First-principles data

Compound, Space group, Case, Functional, Remark, Result
"dried amorphous SiO2, with strained, exposed Si and 1.4 free OH per nm²", -, "Si atom (bonded to H and 3 N) of intact adsorbed SiH(NMe2)3, coverage 0.69 per nm²", PBEsol ΔSCF on r2SCAN+rVV10 geometries, "not checked against measurements; one small patch, and a learned potential made the glass; the surface is metastable, as it has a lower form; at best metastable, as a reacted form is lower", Si 2p3/2 BE shift relative to Si bonded to H and 3 N in gaseous SiH(NMe2)3 1.28 eV
OH-terminated α-Al2O3(0001) with 15.3 bridging OH nm⁻², -, "band of the symmetric Al-C stretch of CH3 bonded to Al (3 modes per cell) at the reacting site after the step O-SiMe3* + Al2Me6 → O-Al2Me5* + SiMe4 (earlier: SiMe3(NMe2) binds at O-H and loses NMe2 as HNMe2), 1.4 nm² cell", r2SCAN+rVV10, "such values missed their lab check in r2SCAN+rVV10; the product may have lower forms; less sure, as it couples to atoms that were held", harmonic vibrational frequency (intensity-weighted average) 520 cm^-1; harmonic band position after H → D exchange 457 cm^-1
"H3PO4-promoted hydrolysis by water of the Si-O bond of a SiH(CH3)2-OSiH3 model cluster (silylated oxide or low-k film), aqueous", -, "3 further explicit waters, etchant at 1 mol/L, associative path", ωB97M-V/SMD//B3LYP-D4, this method missed its lab check, "G(reactant complex) − G(separated reactants) at 25 °C 23.8 kJ/mol; Gibbs free energy of the first transition state (Si-O bond formation and 2 H transfers) relative to the separated reactants at 25 °C 94.3 kJ/mol; free energy ΔG of the reaction intermediate referenced to infinitely separated reactants (adduct, 25 °C) 91.6 kJ/mol; relative free energy of the product complex (PC) at 25 °C, with the sum of the isolated reactants set to zero 35.0 kJ/mol"
amorphous In-Ga-Zn oxide (In:Ga:Zn = 1:2:1), -, "Ga atom (bonded to 4 O and 1 H; to 4 O without the defect; 1.74 Å from the defect) at an O vacancy with one H 3.9 Å away (charge -1; as H on metal; the missing O was bonded to 2 Ga and 1 Zn; the metals nearest to the vacant site are Ga at 1.3 Å, Ga at 2.1 Å, In at 2.1 Å, Ga at 3.3 Å and Ga at 3.4 Å)", DFT-r2SCAN, "such values missed their lab check; a learned potential made the glass; metals trap two of the electrons, and in HSE06 such forms are almost never as stable as charge +1", C_Q (e²qQ/h) of ⁷¹Ga -10.7 MHz; quadrupole asymmetry parameter η 0.52
monoclinic ZrO2, P21/c, "La on Zr's site next to Si on Zr's site, charge -1", DFT-r2SCAN, -, q_Bader(O) averaged over 2 atoms 1.4 Å from the defect center -1.49 e; Bader atomic charge at a single O site (distance to defect centre: 2.4 Å) -1.50 e; Bader atomic charge at a single O site (distance to defect centre: 2.7 Å) -1.35 e; Bader atomic charge at a single O site (distance to defect centre: 2.8 Å) -1.30 e; Bader atomic charge at a single O site (distance to defect centre: 3.0 Å) -1.52 e; q_Bader(O) averaged over 2 atoms 3.1 Å from the defect center -1.33 e
"Si(NH2)2(OH)-NHSiH3 + HF reaction in water (Si–N bond breaking, silicon nitride cluster model)", -, "2 further explicit waters, etchant at 1 mol/L, associative path", r2SCAN-D4/SMD//B3LYP-D4, "this method missed its lab check; in ωB97M-V/SMD it lies below a neighboring minimum, so is no barrier from that side", "TS2 free energy referenced to the free reactants (H-transfer step, T = 25 °C) -15.0 kJ/mol; free energy of the H-transfer transition state TS3 relative to the isolated reactants at 25 °C -21.6 kJ/mol; relative Gibbs energy of TS5 (H transfer, 25 °C, separated reactants = 0) -35.4 kJ/mol"
amorphous InZnO_x (In/Zn = 2/1), -, "In atom (bonded to 5 O and 1 H; to 5 O without the defect; 1.82 Å from the defect) at interstitial H (charge -1; as H on metal; nearest metals In at 1.8 Å, In at 1.8 Å, In at 3.2 Å, In at 3.5 Å and In at 3.6 Å)", DFT-r2SCAN, "not checked against measurements; a learned potential made the glass; usually not the lowest form at this charge; includes a lasting rearrangement of the glass; without the cell's charged background, about 0.2 eV higher per unit of positive charge; with the core hole its sign may differ", initial-state In 1s core-level shift (CLS) from the mean In binding energy in the defect-free film 0.03 eV; initial-state In 1s core-level binding energy shift relative to the same atom in the defect-free structure -0.12 eV
cubic SrTiO3 (Pm-3m) with Y at 3.7% of the Sr positions and a dopant density of 6.2 × 10²⁰ /cm³, -, "periodic array of neutral dopants, at the undoped r2SCAN lattice, no spin-orbit coupling", DFT-r2SCAN, not checked against measurements; forms that distort the whole host were lower, "Fermi level position above the CBM (pristine host, same electron density, compensating jellium) 0.112 eV"
bare Rh(111), -, "band of the in-plane vibration of H bonded to three Rh (mixed with the up-and-down vibration of H bonded to three Rh; the higher in wavenumber of 2 such; one mode per cell) at the reacting site after the step SiH2Cl* → SiH2* + Cl* (earlier: SiH2Cl2 dissociates at its bond to Cl), 1.0 nm² cell", rev-vdW-DF2, such values missed their lab check in r2SCAN+rVV10; the product may have lower forms, harmonic wavenumber 698 cm^-1
clean anatase TiO2(101), -, "F atom (bonded to Cl, and to Ti of the surface; one of 2 alike) of intact adsorbed ClF3, coverage 0.86 per nm²", r2SCAN ΔSCF on r2SCAN+rVV10 geometries, "not checked against measurements; at best metastable, as a reacted form is lower; less sure, as electrons probably drifted into a level that the hole pulls down", "F 1s BE shift from gas-phase ClF3 F bonded to Cl with a 1.71 Å F–Cl bond -1.83 eV; final-state (screening) part of the F 1s shift (relative to F bonded to Cl in gaseous ClF3, F-Cl 1.71 Å) -2.25 eV"
"bare θ-TaN(0001), ending in Ta", -, "Cl atom (bonded to 3 Ta of the surface; one of 3 alike) of reacted MoCl5 (split into Cl2Mo (on Ta) and 3 × Cl (on Ta)), coverage 1.12 per nm²", PBEsol ΔSCF on r2SCAN+rVV10 geometries, "not checked against measurements; the surface is metastable, as it has a lower form; other products may be lower", "Cl 2p3/2 BE shift (after adding the work function of the surface without adsorbates, reference: Cl attached to H in HCl vapor) -1.99 eV"
"Ge(100)-(2×1), with one H on each dimer atom", -, "etch step (*Ge)2GeF2 + HF(g) + HF(g) → (*Ge)GeF3 + *GeH + HF(g) (HF breaking the Ge-Ge back bond, with a second HF as the proton's relay; once the site has reacted with 1 HF), 1.28 nm² cell", HSE06-D3(BJ)//r2SCAN+rVV10, not checked against measurements, co-adsorption energy of the two reactant molecules (negative if bound) -0.81 eV; energy of reaction for infinitely separated reactants and products 0.06 eV; reaction energy from separated reactants to adsorbed products -0.16 eV; energy required to desorb the volatile reaction product 0.22 eV
CH2CH2OH adsorbed on Mo(110) precovered with 1.7 C6H6 per nm², -, 1.75 nm² cell, rev-vdW-DF2, -, net Bader charge of the adsorbate -0.55 e; change in surface work function after adsorption -0.16 eV; wavenumber of the stiffest harmonic adsorbate mode 3350 cm^-1
C vacancy with added 2 H near the interface of nitrided SiO2 on the polar faces of 4H-SiC, -, "3.8 Å into the 4H-SiC from interface 1, the Si face, (0001), of 4H-SiC against nitrided SiO2", DFT-HSE06, one site in one model, "net spin moment, q = +2 0.00 μ_B"
"Ni(N,N'-diisopropylacetamidinate)2* → Ni(CH3CH(CH2)NC(CH3)NCH(CH3)CH3)(N,N'-diisopropylacetamidinate)* + H* on Al/Ni-terminated NiAl(110) precovered with 3.0 C2H5 per nm²", -, "1.64 nm² cell, iPr-amd: N,N'-diisopropylacetamidinate", harmonic transition-state theory on RPBE//rev-vdW-DF2, "the surface itself rearranges; may be too fast, as any rise to the separated fragments isn't counted; the reactant is unbound in this method, so this means little", log10 of the rate constant of the forward reaction in s⁻¹ at 200 °C -0.4; log10 of the rate constant of the forward reaction in s⁻¹ at 300 °C 1.9; log10 of the rate constant of the forward reaction in s⁻¹ at 400 °C 3.5
rhombohedral LaAlO3, R-3c, Li on Al's site, DFT-HSE06, -, "nearest-neighbour distance dNN of Li (neighbour: O), charge +2 1.80 angstrom; displacement of Li from the lattice site in charge state +2 0.29 angstrom; nearest-neighbour distance dNN of Li (neighbour: O), charge 0 1.84 angstrom; displacement of Li from the lattice site in charge state 0 0.24 angstrom; nearest-neighbour distance dNN of Li (neighbour: O), charge -2 2.01 angstrom; displacement of Li from the lattice site in charge state -2 0.00 angstrom"
CuCl(110) surface, -, "reaction Cu* + Cl* + N2H4(g) → Cu vacancy + CuCl(N2H4)(g) at a top Cu atom (originally bonded to 3 Cl), 1.60 nm² cell", HSE06-D3(BJ)//r2SCAN+rVV10, "not checked against measurements; the whole slab distorted, so it may not be the real surface", energy change of the overall reaction per etched atom 1.18 eV
Ti2AlC (titanium aluminum carbide), P6_3/mmc, Bi substituting for Ti, RPBE on r2SCAN geometries, not checked against measurements, heat of solution of bismuth (references: bulk Bi and bulk Ti) 4.76 eV
Ge at the (11-23)[1-100] symmetric tilt grain boundary in hcp Ru, -, one solute atom per 0.83 nm², RPBE, only its sign in r2SCAN was checked against measurements, "free-surface minus interface segregation energy per solute atom (Rice-Wang, negative = embrittling), with the most stable site on either fracture surface -1.30 eV"
BH2 adsorbed on Ir(211) precovered with 1.6 hfac per nm², -, "1.82 nm² cell, hfac: hexafluoroacetylacetonate", rev-vdW-DF2, this method missed its lab check on clean surfaces; an adsorbed state may be short-lived, formation energy relative to BH3(g) and H2(g) -2.17 eV
diamond (carbon), -, "substitutional Co, charge -2, 3 unpaired electrons, no free-carrier scattering", HSE06 (partly with r2SCAN force constants) + T-matrix and Boltzmann transport, "the same calculation in r2SCAN missed its lab check on dopants that give free carriers; leaves out scattering by the defect's spin or reorientation; from a small supercell, whose images affect the defect strongly", lattice thermal conductivity at 300 K for a defect concentration of 1 × 10¹⁷ cm⁻³ 2590 W/(m K); κ_lat(300 K) at a defect concentration of 1×10¹⁸ cm⁻³ 2400 W/(m K); κ_lat(300 K) at a defect concentration of 1×10¹⁹ cm⁻³ 1650 W/(m K); lattice heat conductivity for 1 × 10²⁰ defects per cubic centimetre at 300 K 631 W/(m K)
aqueous cleavage of the Si-O bond of SiF3-OSi(OH)3 (a cluster model of SiO2) by water (helped by acetic acid), -, "3 further explicit waters, etchant at 1 mol/L, associative path", ωB97M-V/SMD//B3LYP-D4, this method missed its lab check, "relative electronic energy of intermediate 3 (adduct, separated reactants as zero) -51.9 kJ/mol; electronic energy of the fourth transition state (Si–O bond breaking) with respect to the isolated reactants -37.6 kJ/mol; electronic energy of the product complex relative to the isolated reactants -45.1 kJ/mol"
"initially bare Si(100), with buckled dimers (p(2×2)), after adding 10.2 Cl per nm²", -, "one impact of a neutral 25 eV Kr atom, incident along the normal, on a line that passes 1.55 Å from Cl 0.7 Å below the top and 1.81 Å from Cl 1.9 Å below the top, slab at 0 K, at the moment of the greatest force on the projectile", r2SCAN+rVV10 on r2SCAN geometries, "not checked against measurements; one trajectory, not a mean", potential energy referenced to the undisturbed surface and a distant projectile 4.52 eV
rutile germanium(IV) oxide, P4_2/mnm, "Mo substituting for Ge, net spin 0 μB at charge +2 and 1 μB at charge +1", DD-r2SCAN + one-dimensional multiphonon theory with HSE06 coupling, "other routes probably dominate; such values missed their lab check badly, and real capture can be far faster", "direct NMP hole capture cross section, 300 K, charge state +1 7.4e-22 cm²"
wurtzite zinc monoxide, -, "defect pair of Ag substituting for Zn and an interstitial Li atom, charge +1, spin 1/2, about Cs symmetry, nucleus: Zn with 4 O at 1.94 to 2.03 Å, 2.79 Å from the atom with the most spin", DD-PBE0 on HSE06 geometries, -, CQ(⁶⁷Zn) 11.5 MHz; net spin within the atom's Voronoi cell 0.009 electrons
monoclinic gallium sesquioxide, -, "defect pair of Zn substituting for Ga and an interstitial Li atom, charge +1, spin 1/2, on the Ga site with 4 O at a mean 1.84 Å, about C1 symmetry, nucleus: Ga with 4 O at 1.82 to 1.88 Å, 3.12 Å from the atom with the most spin", PBEsol on HSE06 geometries, -, ⁶⁹Ga quadrupolar coupling constant CQ 21.1 MHz; net spin within the atom's Voronoi cell -0.002 electrons
F absorbed interstitially just beneath the NiSi(010) surface with Ni/Si termination, -, "axes b < a < c, the most weakly bound atom of an adsorbed layer of 10.4 F atoms/nm² (6 per cell), with the others left on the surface, most stable site up to 2.15 Å deep", rev-vdW-DF2, "this method missed its lab check on pure metals; a whole plane shifted sideways, so it may depend on the slab's size; metastable, as a structure with a displaced host atom lies lower; reference state: metastable, as a structure with a displaced host atom lies lower", energy difference ΔE with respect to F at the surface adsorption site 3.33 eV
an O vacancy with added H near the interface of amorphous Al2O3 on amorphous InGaZnO4, -, 2.0 Å into the amorphous Al2O3 from interface 1, DFT-r2SCAN, one site in one model; the defect moves or rebonds away from this site; a lower structure may be missing; the passivant doesn't stay bonded at the defect; includes a wider rearrangement of the stack; its depth differs with its charge; not checked against measurements, "binding energy (positive if bound) relative to interstitial H 5.2 Å into the amorphous Al2O3, Fermi level at the VBM of amorphous InGaZnO4 0.36 eV; binding energy versus interstitial H 5.2 Å into amorphous Al2O3, positive if bound, n-type limit with EF at the a-InGaZnO4 CBM 0.36 eV"
the gas-phase ion-pair formation e⁻ + InMe2Ph → InMePh⁺ + CH3⁻ + e⁻, -, -, CCSD(T)//ωB97X-D3(BJ), not checked against measurements, thermochemical threshold at 0 K 8.51 eV
amorphous In-Ga oxide (In:Ga = 2:1), -, "O atom (bonded to 3 In at 2.07 to 2.11 Å), defect-free, quenched sample 6", LAK on r2SCAN geometries, such values missed their lab check; a learned potential made the glass, ¹⁷O QCC (C_Q) 2.55 MHz
amorphous InGaZnO_x (In/Ga/Zn molar ratio 3/1/2), -, "O atom (bonded to 1 In, 1 Ga and 1 Zn; 1.72 Å from the defect) at an O vacancy holding two H (charge +2; as one H on metal and a hydroxyl; the missing O was bonded to 1 In and 2 Zn; nearest metals Zn at 1.9 Å, Zn at 2.0 Å, In at 2.1 Å, In at 3.3 Å and Ga at 3.4 Å)", DFT-r2SCAN, "such values missed their lab check; a learned potential made the glass; the sign means little, as η is near 1", ¹⁷O QCC (C_Q) 4.12 MHz; quadrupole asymmetry parameter η 0.95
amorphous InGaZnO_x (In/Ga/Zn molar ratio 2/1/2), -, "In atom (bonded to 5 O; 2.98 Å from the defect) at interstitial H (charge -1; as a hydroxyl; nearest metals In at 2.6 Å, In at 2.7 Å, Ga at 2.7 Å, In at 2.8 Å and In at 3.0 Å)", LAK on r2SCAN geometries, "such values missed their lab check, which had only other elements; a learned potential made the glass; it may ionize in a larger cell; metals trap two of the electrons, and in HSE06 such forms are almost never as stable as charge +1; includes a lasting rearrangement of the glass", indium-115 quadrupolar coupling C_Q -164 MHz